Relaxed structures from a DFT study of the reaction W(CO)6 → W(CO)5* + CO* (dissociative adsorption) on bare Ir(111)

They can include metastable forms and reference structures, such as a clean host or a free molecule. Learned potentials proposed many of the starting structures, and made any amorphous part.

A slab (C6Ir64O6W), relaxed in r2SCAN+rVV10 with the first 32 atoms held:
77
Lattice="10.8437 0 0 -5.4218 9.3909 0 0 0 25" pbc="T T F"
Ir 0 1.565 6
Ir 2.711 1.565 6
Ir 5.422 1.565 6
Ir 8.133 1.565 6
Ir -1.355 3.913 6
Ir 1.355 3.913 6
Ir 4.066 3.913 6
Ir 6.777 3.913 6
Ir -2.711 6.261 6
Ir 0 6.261 6
Ir 2.711 6.261 6
Ir 5.422 6.261 6
Ir -4.066 8.608 6
Ir -1.355 8.608 6
Ir 1.355 8.608 6
Ir 4.066 8.608 6
Ir 1.355 0.783 8.213
Ir 4.066 0.783 8.213
Ir 6.777 0.783 8.213
Ir 9.488 0.783 8.213
Ir 0 3.13 8.213
Ir 2.711 3.13 8.213
Ir 5.422 3.13 8.213
Ir 8.133 3.13 8.213
Ir -1.356 5.478 8.213
Ir 1.355 5.478 8.213
Ir 4.066 5.478 8.213
Ir 6.777 5.478 8.213
Ir -2.711 7.826 8.213
Ir 0 7.826 8.213
Ir 2.711 7.826 8.213
Ir 5.422 7.826 8.213
Ir -0.002 0.005 10.375
Ir 2.728 -0.001 10.406
Ir 6.776 2.348 10.374
Ir -1.346 2.362 10.38
Ir 1.357 2.364 10.394
Ir 4.058 2.361 10.385
Ir -2.698 4.693 10.376
Ir 0.017 4.704 10.429
Ir 2.688 4.707 10.449
Ir 5.402 4.697 10.383
Ir -1.352 7.037 10.382
Ir 1.351 7.023 10.433
Ir 4.049 7.034 10.398
Ir 6.773 7.042 10.375
Ir -0.002 9.376 10.398
Ir 2.704 9.38 10.373
Ir -0.023 1.535 12.548
Ir -2.744 6.24 12.534
Ir 5.468 6.254 12.545
Ir -4.074 8.605 12.549
Ir 4.086 8.65 12.545
Ir 2.736 1.549 12.55
Ir 5.439 1.577 12.557
Ir 8.132 1.575 12.558
Ir -1.388 3.901 12.563
Ir 4.109 3.891 12.567
Ir 6.785 3.903 12.556
Ir -1.386 8.63 12.588
Ir 1.399 8.661 12.552
Ir -0.011 6.289 12.673
Ir 1.36 3.869 12.902
Ir 2.777 6.281 12.894
C -0.408 7.094 14.52
C 1.32 3.037 14.552
C 3.439 6.56 14.611
O -1.13 8.053 14.729
W 0.981 5.738 15.111
O 1.318 2.369 15.499
O 4.128 6.817 15.509
C -0.551 4.95 16.079
C 1.229 7.299 16.299
O -1.458 4.482 16.605
C 2.041 4.924 16.663
O 1.374 8.238 16.941
O 2.589 4.529 17.582

A slab (C6Ir64O6W), relaxed in r2SCAN+rVV10 with the first 32 atoms held:
77
Lattice="10.8437 0 0 -5.4218 9.3909 0 0 0 25" pbc="T T F"
Ir 0 1.565 6
Ir 2.711 1.565 6
Ir 5.422 1.565 6
Ir 8.133 1.565 6
Ir -1.355 3.913 6
Ir 1.355 3.913 6
Ir 4.066 3.913 6
Ir 6.777 3.913 6
Ir -2.711 6.261 6
Ir 0 6.261 6
Ir 2.711 6.261 6
Ir 5.422 6.261 6
Ir -4.066 8.608 6
Ir -1.355 8.608 6
Ir 1.355 8.608 6
Ir 4.066 8.608 6
Ir 1.355 0.783 8.213
Ir 4.066 0.783 8.213
Ir 6.777 0.783 8.213
Ir 9.488 0.783 8.213
Ir 0 3.13 8.213
Ir 2.711 3.13 8.213
Ir 5.422 3.13 8.213
Ir 8.133 3.13 8.213
Ir -1.356 5.478 8.213
Ir 1.355 5.478 8.213
Ir 4.066 5.478 8.213
Ir 6.777 5.478 8.213
Ir -2.711 7.826 8.213
Ir 0 7.826 8.213
Ir 2.711 7.826 8.213
Ir 5.422 7.826 8.213
Ir -0.002 0.021 10.397
Ir 2.7 0.012 10.382
Ir 5.42 0.001 10.375
Ir 8.139 0.013 10.383
Ir -1.341 2.359 10.429
Ir 1.337 2.358 10.429
Ir 4.05 2.351 10.382
Ir 6.789 2.351 10.381
Ir -2.696 4.687 10.398
Ir -0.003 4.677 10.429
Ir 2.691 4.687 10.397
Ir 5.419 4.692 10.377
Ir -4.065 7.047 10.377
Ir -1.352 7.032 10.381
Ir 1.347 7.031 10.383
Ir 4.059 7.047 10.378
Ir 4.1 3.908 12.541
Ir 6.745 3.909 12.542
Ir -2.724 6.291 12.542
Ir 2.724 6.292 12.542
Ir -4.046 8.581 12.541
Ir 4.045 8.581 12.542
Ir 2.751 1.542 12.563
Ir 8.094 1.543 12.561
Ir 5.422 1.557 12.557
Ir 0 6.305 12.561
Ir 5.423 6.26 12.55
Ir -1.349 8.612 12.557
Ir 1.348 8.613 12.558
Ir 0.001 1.513 12.813
Ir -1.4 3.938 12.814
Ir 1.402 3.938 12.813
C 0.001 0.867 14.636
C -1.957 4.262 14.638
C 1.959 4.264 14.637
W 0.002 3.13 15.114
O 2.778 4.74 15.328
O 8.068 4.737 15.33
O 5.424 9.311 15.328
C 1.364 2.344 16.356
C 9.486 2.344 16.36
C 0.002 4.698 16.361
O 2.139 1.896 17.068
O 8.713 1.897 17.072
O 0.002 5.592 17.073

A slab (C6Ir64O6W), relaxed in r2SCAN+rVV10 with the first 32 atoms held:
77
Lattice="10.8437 0 0 -5.4218 9.3909 0 0 0 25" pbc="T T F"
Ir 0 1.565 6
Ir 2.711 1.565 6
Ir 5.422 1.565 6
Ir 8.133 1.565 6
Ir -1.356 3.913 6
Ir 1.356 3.913 6
Ir 4.066 3.913 6
Ir 6.777 3.913 6
Ir -2.711 6.261 6
Ir 0 6.261 6
Ir 2.711 6.261 6
Ir 5.422 6.261 6
Ir -4.066 8.608 6
Ir -1.356 8.608 6
Ir 1.356 8.608 6
Ir 4.066 8.608 6
Ir 1.356 0.783 8.214
Ir 4.066 0.783 8.214
Ir 6.777 0.783 8.214
Ir 9.488 0.783 8.214
Ir 0 3.13 8.214
Ir 2.711 3.13 8.214
Ir 5.422 3.13 8.214
Ir 8.133 3.13 8.214
Ir -1.356 5.478 8.214
Ir 1.356 5.478 8.214
Ir 4.066 5.478 8.214
Ir 6.777 5.478 8.214
Ir -2.711 7.826 8.214
Ir 0 7.826 8.214
Ir 2.711 7.826 8.214
Ir 5.422 7.826 8.214
Ir 2.709 0 10.393
Ir 5.42 0.002 10.392
Ir 8.13 0.002 10.394
Ir 10.84 0.001 10.391
Ir 1.354 2.35 10.393
Ir 4.063 2.35 10.393
Ir 6.775 2.349 10.393
Ir 9.486 2.349 10.394
Ir -0.002 4.697 10.394
Ir 2.709 4.697 10.394
Ir 5.42 4.698 10.391
Ir 8.13 4.697 10.394
Ir -1.359 7.045 10.393
Ir 1.354 7.044 10.391
Ir 4.064 7.045 10.391
Ir 6.775 7.045 10.394
Ir 0.001 1.563 12.569
Ir 2.713 1.564 12.569
Ir 5.421 1.564 12.569
Ir 8.133 1.564 12.571
Ir -1.355 3.913 12.572
Ir 1.357 3.912 12.571
Ir 4.069 3.912 12.569
Ir 6.776 3.913 12.569
Ir -2.71 6.261 12.571
Ir 0.002 6.261 12.569
Ir 2.712 6.262 12.569
Ir 5.421 6.259 12.569
Ir -4.066 8.61 12.569
Ir -1.354 8.609 12.569
Ir 1.354 8.606 12.569
Ir 4.069 8.607 12.569
O 8.127 1.564 15.64
O 1.361 3.913 15.642
O -2.712 6.271 15.642
C 8.627 2.43 16.197
C 0.361 3.913 16.197
C -2.214 5.404 16.198
W -1.356 3.916 17.313
C -0.527 2.468 18.505
C 7.82 3.921 18.505
C -0.516 5.359 18.502
O -0.067 1.665 19.173
O 6.894 3.924 19.174
O -0.048 6.16 19.167

A slab (C6Ir64O6W), relaxed in r2SCAN+rVV10 with the first 32 atoms held:
77
Lattice="10.8437 0 0 -5.4218 9.3909 0 0 0 25" pbc="T T F"
Ir 0 1.565 6
Ir 2.711 1.565 6
Ir 5.422 1.565 6
Ir 8.133 1.565 6
Ir -1.355 3.913 6
Ir 1.355 3.913 6
Ir 4.066 3.913 6
Ir 6.777 3.913 6
Ir -2.711 6.261 6
Ir 0 6.261 6
Ir 2.711 6.261 6
Ir 5.422 6.261 6
Ir -4.066 8.608 6
Ir -1.355 8.608 6
Ir 1.355 8.608 6
Ir 4.066 8.608 6
Ir 1.355 0.783 8.213
Ir 4.066 0.783 8.213
Ir 6.777 0.783 8.213
Ir 9.488 0.783 8.213
Ir 0 3.13 8.213
Ir 2.711 3.13 8.213
Ir 5.422 3.13 8.213
Ir 8.133 3.13 8.213
Ir -1.356 5.478 8.213
Ir 1.355 5.478 8.213
Ir 4.066 5.478 8.213
Ir 6.777 5.478 8.213
Ir -2.711 7.826 8.213
Ir 0 7.826 8.213
Ir 2.711 7.826 8.213
Ir 5.422 7.826 8.213
Ir 0.004 0.022 10.406
Ir 2.702 0.021 10.406
Ir -1.338 2.336 10.412
Ir 4.044 2.336 10.412
Ir 6.776 2.344 10.387
Ir 1.354 2.364 10.4
Ir -2.705 4.687 10.384
Ir 0.004 4.687 10.382
Ir 2.701 4.687 10.382
Ir 5.409 4.687 10.384
Ir 1.354 7.041 10.382
Ir -4.069 7.05 10.382
Ir -1.354 7.051 10.385
Ir 4.062 7.052 10.383
Ir -0.009 9.384 10.381
Ir 2.715 9.385 10.38
Ir 5.445 1.559 12.556
Ir 8.108 1.559 12.555
Ir -1.382 3.929 12.562
Ir 1.356 3.927 12.574
Ir 4.094 3.93 12.562
Ir 6.778 3.913 12.563
Ir -2.715 6.248 12.562
Ir -0.032 6.238 12.625
Ir 2.742 6.24 12.624
Ir 5.425 6.247 12.562
Ir -4.067 8.56 12.556
Ir -1.365 8.592 12.55
Ir 1.356 8.633 12.636
Ir 4.077 8.592 12.551
Ir -0.034 1.524 12.772
Ir 2.747 1.523 12.773
C 1.353 7.054 14.005
C 3.041 1.243 14.768
C -0.34 1.256 14.766
W 1.358 2.611 14.883
O 1.353 7.004 15.191
O 3.808 0.617 15.399
O 9.728 0.647 15.401
C 0.004 3.911 15.682
C 2.715 3.905 15.684
O -0.731 4.635 16.169
O 3.452 4.627 16.171
C 1.355 1.699 16.685
O 1.353 1.119 17.667

A slab (C6Ir64O6W), relaxed in r2SCAN+rVV10 with the first 32 atoms held:
77
Lattice="10.8437 0 0 -5.4218 9.3909 0 0 0 25" pbc="T T F"
Ir 0 1.565 6
Ir 2.711 1.565 6
Ir 5.422 1.565 6
Ir 8.133 1.565 6
Ir -1.355 3.913 6
Ir 1.355 3.913 6
Ir 4.066 3.913 6
Ir 6.777 3.913 6
Ir -2.711 6.261 6
Ir 0 6.261 6
Ir 2.711 6.261 6
Ir 5.422 6.261 6
Ir -4.066 8.608 6
Ir -1.355 8.608 6
Ir 1.355 8.608 6
Ir 4.066 8.608 6
Ir 1.355 0.783 8.213
Ir 4.066 0.783 8.213
Ir 6.777 0.783 8.213
Ir 9.488 0.783 8.213
Ir 0 3.13 8.213
Ir 2.711 3.13 8.213
Ir 5.422 3.13 8.213
Ir 8.133 3.13 8.213
Ir -1.356 5.478 8.213
Ir 1.355 5.478 8.213
Ir 4.066 5.478 8.213
Ir 6.777 5.478 8.213
Ir -2.711 7.826 8.213
Ir 0 7.826 8.213
Ir 2.711 7.826 8.213
Ir 5.422 7.826 8.213
Ir -0.007 0.014 10.384
Ir 2.716 0.001 10.383
Ir 5.409 -0.001 10.38
Ir 8.125 0.004 10.388
Ir -1.36 2.373 10.411
Ir 1.349 2.36 10.383
Ir 4.061 2.351 10.382
Ir 6.772 2.359 10.38
Ir -2.693 4.693 10.407
Ir 0.011 4.688 10.4
Ir 2.697 4.695 10.384
Ir 5.423 4.691 10.383
Ir -4.064 7.042 10.383
Ir -1.345 7.029 10.407
Ir 1.331 7.034 10.412
Ir 4.05 7.042 10.384
Ir -0.001 1.534 12.561
Ir 2.676 1.548 12.624
Ir 8.114 1.546 12.556
Ir 5.441 1.554 12.634
Ir 1.366 3.906 12.574
Ir 6.769 3.931 12.55
Ir 4.064 3.953 12.624
Ir -2.752 6.284 12.555
Ir 2.737 6.277 12.562
Ir 5.413 6.269 12.562
Ir -4.078 8.612 12.561
Ir -1.376 8.607 12.55
Ir 1.363 8.635 12.556
Ir 4.068 8.608 12.562
Ir -1.406 3.901 12.777
Ir -0.015 6.313 12.77
C 4.069 2.345 14.004
C -1.791 3.766 14.764
C -0.109 6.719 14.768
W 0.227 4.581 14.885
O 4.027 2.372 15.189
O 8.144 3.389 15.405
O -0.263 7.702 15.39
C 0.683 2.762 15.688
C 2.024 5.113 15.688
O 0.941 1.763 16.176
O 3.017 5.395 16.174
C -0.576 5.032 16.682
O -1.086 5.318 17.66

A slab (C6Ir64O6W), relaxed in r2SCAN+rVV10 with the first 32 atoms held:
77
Lattice="10.8437 0 0 -5.4218 9.3909 0 0 0 25" pbc="T T F"
Ir 0 1.565 6
Ir 2.711 1.565 6
Ir 5.422 1.565 6
Ir 8.133 1.565 6
Ir -1.355 3.913 6
Ir 1.355 3.913 6
Ir 4.066 3.913 6
Ir 6.777 3.913 6
Ir -2.711 6.261 6
Ir 0 6.261 6
Ir 2.711 6.261 6
Ir 5.422 6.261 6
Ir -4.066 8.608 6
Ir -1.355 8.608 6
Ir 1.355 8.608 6
Ir 4.066 8.608 6
Ir 1.355 0.783 8.213
Ir 4.066 0.783 8.213
Ir 6.777 0.783 8.213
Ir 9.488 0.783 8.213
Ir 0 3.13 8.213
Ir 2.711 3.13 8.213
Ir 5.422 3.13 8.213
Ir 8.133 3.13 8.213
Ir -1.356 5.478 8.213
Ir 1.355 5.478 8.213
Ir 4.066 5.478 8.213
Ir 6.777 5.478 8.213
Ir -2.711 7.826 8.213
Ir 0 7.826 8.213
Ir 2.711 7.826 8.213
Ir 5.422 7.826 8.213
Ir 0.004 0.022 10.406
Ir 2.702 0.021 10.406
Ir -1.338 2.336 10.412
Ir 4.044 2.337 10.412
Ir 6.776 2.344 10.387
Ir 1.354 2.363 10.4
Ir -2.705 4.687 10.384
Ir 0.005 4.687 10.382
Ir 2.701 4.687 10.382
Ir 5.409 4.687 10.383
Ir 1.354 7.041 10.382
Ir -4.069 7.05 10.383
Ir -1.354 7.051 10.384
Ir 4.062 7.052 10.383
Ir -0.009 9.384 10.381
Ir 2.715 9.385 10.38
Ir 5.445 1.559 12.556
Ir 8.108 1.559 12.556
Ir -1.382 3.929 12.562
Ir 1.356 3.927 12.574
Ir 4.094 3.93 12.562
Ir 6.778 3.913 12.563
Ir -2.715 6.248 12.562
Ir -0.032 6.238 12.625
Ir 2.742 6.24 12.624
Ir 5.425 6.247 12.562
Ir -4.067 8.56 12.556
Ir -1.365 8.592 12.55
Ir 1.356 8.633 12.636
Ir 4.077 8.591 12.551
Ir -0.035 1.524 12.772
Ir 2.747 1.523 12.773
C 1.353 7.054 14.006
C 3.044 1.247 14.768
C -0.34 1.254 14.766
W 1.355 2.61 14.883
O 1.353 7.003 15.191
O 3.815 0.628 15.4
O 9.727 0.643 15.4
C -0.001 3.905 15.684
C 2.712 3.903 15.685
O -0.738 4.628 16.171
O 3.45 4.625 16.171
C 1.353 1.694 16.684
O 1.351 1.112 17.664

A slab (C6Ir64O6W), relaxed in r2SCAN+rVV10 with the first 32 atoms held:
77
Lattice="10.8437 0 0 -5.4218 9.3909 0 0 0 25" pbc="T T F"
Ir 0 1.565 6
Ir 2.711 1.565 6
Ir 5.422 1.565 6
Ir 8.133 1.565 6
Ir -1.356 3.913 6
Ir 1.356 3.913 6
Ir 4.066 3.913 6
Ir 6.777 3.913 6
Ir -2.711 6.261 6
Ir 0 6.261 6
Ir 2.711 6.261 6
Ir 5.422 6.261 6
Ir -4.066 8.608 6
Ir -1.356 8.608 6
Ir 1.356 8.608 6
Ir 4.066 8.608 6
Ir 1.356 0.783 8.214
Ir 4.066 0.783 8.214
Ir 6.777 0.783 8.214
Ir 9.488 0.783 8.214
Ir 0 3.13 8.214
Ir 2.711 3.13 8.214
Ir 5.422 3.13 8.214
Ir 8.133 3.13 8.214
Ir -1.356 5.478 8.214
Ir 1.356 5.478 8.214
Ir 4.066 5.478 8.214
Ir 6.777 5.478 8.214
Ir -2.711 7.826 8.214
Ir 0 7.826 8.214
Ir 2.711 7.826 8.214
Ir 5.422 7.826 8.214
Ir 6.775 2.345 10.377
Ir -1.348 2.358 10.386
Ir 1.353 2.358 10.39
Ir 4.055 2.357 10.385
Ir -2.699 4.696 10.382
Ir 0.02 4.712 10.433
Ir 2.687 4.71 10.433
Ir 5.405 4.696 10.382
Ir -1.335 7.03 10.411
Ir 4.04 7.029 10.411
Ir 6.775 7.038 10.386
Ir 1.354 7.051 10.406
Ir -2.706 9.39 10.386
Ir -0.004 9.377 10.379
Ir 2.71 9.378 10.378
Ir 5.411 9.389 10.387
Ir -0.018 1.53 12.555
Ir 2.728 1.532 12.555
Ir 5.428 1.568 12.555
Ir 8.127 1.569 12.556
Ir -1.391 3.888 12.556
Ir 4.102 3.889 12.557
Ir 6.777 3.903 12.554
Ir -2.737 6.255 12.554
Ir 5.447 6.254 12.554
Ir -4.065 8.602 12.563
Ir -1.38 8.624 12.556
Ir 4.091 8.625 12.556
Ir 1.355 8.677 12.579
Ir 1.357 3.845 12.781
Ir -0.048 6.243 12.774
Ir 2.757 6.244 12.776
C 1.358 3.554 14.595
C -0.406 6.091 14.761
C 3.117 6.101 14.759
W 1.35 7.39 14.874
O -1.212 5.553 15.424
O 3.927 5.574 15.426
O 1.36 3.367 15.727
C 0.011 8.689 15.677
C 2.681 8.699 15.674
O 4.712 0.04 16.164
O 8.816 0.056 16.16
C 1.361 6.475 16.676
O 1.369 5.915 17.67
